DFT results

Task: estimate the r²SCAN+rVV10 result for K2CoO3 (C2/m).
Answer: net moment 0.0 μB/atom

Q: What does DFT (r2SCAN) give for NaPd2Zn3 (P6/mmm)?
A: The density is 7.01 g/cm³, the energy above competing phases is 17 meV/atom, the cohesive energy is 2.69 eV/atom and the states at Fermi level is 0.22 per eV per atom.

Q: What does DFT (r2SCAN) give for Ca3Ni7Ge2 (R-3m)?
A: The density is 6.22 g/cm³, the energy above competing phases is 50 meV/atom, the cohesive energy is 4.17 eV/atom and the states at Fermi level is 0.46 per eV per atom.

Task: estimate the DFT (r2SCAN) result for Li2RhGa (Fm-3m).
Answer: density 6.20 g/cm³, energy above competing phases 212 meV/atom, cohesive energy 3.14 eV/atom and states at Fermi level 0.34 per eV per atom